Al7As4Sb3 (R3m, #160), -0.5% biaxial strain in the (0001) plane by DFT-LDA (remark: doubtful) => effective mass of electrons 0.35 m_e
RbCl (Pm-3m), +2.4% biaxial strain in the (110) plane, other dimensions held by HSE06@PBE => theoretical energy gap 6.19 eV; vs expt.: unstrained RbCl (rocksalt, Fm-3m): band gap 8.2 eV (80 K, direct, Γ15(3/2)-Γ1 interband threshold, optical absorption)